{"compound": "amorphous InGaZnO4 of low density (5.24 g/cm³)", "system": "In atom (bonded to 6 O; 2.55 Å from the defect) at an O vacancy holding two H (charge +2; as one H on metal and a hydroxyl; the missing O was bonded to 1 In, 1 Ga and 1 Zn; nearest metals Ga at 1.6 Å, Zn at 2.0 Å, Zn at 3.0 Å, In at 3.0 Å and In at 3.6 Å)", "method": "LAK on r²SCAN geometries", "remark": "such values missed their lab check, which had only other elements; a learned potential made the glass", "quadrupole coupling C_Q of ¹¹⁵In [MHz]": -237}